- amorphous InGaZnO4 of low density (5.53 g/cm³), Zn atom (bonded to 4 O at 1.94 to 1.99 Å), defect-free, quenched sample 8: r2SCAN with semicore states (remark: such values missed their lab check; a learned potential made the glass) electric quadrupole interaction constant C_Q(⁶⁷Zn) 11.4 MHz
- gas-phase ligand-exchange reaction MoO2Br2 + AlH3 → MoH(O)2Br + AlH2Br: r2SCAN-D4//ωB97X-D3(BJ) (remark: not checked against measurements; the saddle lies below the separated products) H(TS) − H(separated reactants) at 298 K on the singlet (S = 0) surface -65.9 kJ/mol
- tBuOH adsorbed on Ru(0001), with a full layer of H in fcc hollows, coverage 0.99 per nm², intact: vdW-DF2 (remark: not checked against measurements) ΔE_ads (negative means binding) -0.35 eV
- alpha-quartz SiO2 (P3221), Fe on Si's site, charge -2, spin 2, about C2 symmetry, nucleus: Si with 4 O at 1.55 to 1.65 Å, 3.14 Å from the atom with the most spin, mean of 2 alike: HSE06 (remark: the isotropic part lacks core polarization) ²⁹Si isotropic hyperfine coupling constant -3.13 MHz, ²⁹Si anisotropic hyperfine parameter b (with A∥ = a + 2b) -0.45 MHz